formula	case	functional	remark	result
Al(ads) on Mo(321) predosed with Al to 5.4 atoms per nm²	surface cell area 1.11 nm²	RPBE//rev-vdW-DF2	the same calculation in rev-vdW-DF2 missed its lab check on clean surfaces	formation energy (against Al(s)) -0.47 eV; change in adsorption energy from the clean surface (positive if weaker) 0.63 eV
substitutional Cl at the O site in amorphous InGaZnO₄	Fermi level at the conduction band edge, reference states ½Cl₂ and ½O₂, oxygen site with original nearest neighbors Ga (1.82 Å) and In (2.10, 2.11 Å)	DD-PBE0	a learned potential made the glass; not checked against measurements; one site in one model	formation energy (charge +1) 1.54 eV; formation energy (charge -1) 2.33 eV
atomic Si adsorbed on Rh(211)	-	rev-vdW-DF2	this method missed its lab check	formation energy (against SiH4(g) and H2(g)) -2.47 eV
Zn(hfac) adsorbed on Ru(0001)	hfac: hexafluoroacetylacetonate	optB88-vdW//rev-vdW-DF2	the same calculation in rev-vdW-DF2 missed its lab check; some starts fell apart, so it may be short-lived	formation energy (against Zn(s), H2O(g), CH4(g), HF(g) and H2(g)) 6.93 eV
Ir(Me-amd)(CO) adsorbed on Ir(111)	Me-amd: N,N'-dimethylacetamidinate	RPBE//rev-vdW-DF2	the same calculation in rev-vdW-DF2 missed its lab check	formation energy (against Ir(s), CH4(g), NH3(g), H2O(g) and H2(g)) 7.42 eV
nitrogen substituting for oxygen in amorphous gallium zinc oxide with Ga:Zn = 1:2	on O site, pre-defect bond distances 1.89 Å to Ga and 1.96/2.01/2.02 Å to Zn, E_C − E_F = 0, w.r.t. ½N₂ and ½O₂	r2SCAN	a learned potential made the glass; not checked against measurements, and a related check on crystals missed; a single hole may be bound too weakly; one site in one model	formation energy (charge 0) 4.59 eV
Si₂/γ-TiAl(110) (Al-terminated)	-	rev-vdW-DF2	this method missed its lab check	formation energy (against SiH4(g) and H2(g)) -0.94 eV
self-trapped holes (a peroxide at charge +2) in amorphous In-Ga oxide (In:Ga = 1:2)	on atoms within a few Å of an O site at the top of the valence band, originally bonded to In at 2.02 Å, In at 2.08 Å, In at 2.12 Å, Fermi level at the conduction band minimum, against the perfect film	HISS	a learned potential made the glass; not checked against measurements, and a related check on crystals missed; one site in one model	formation energy (charge +2) 4.84 eV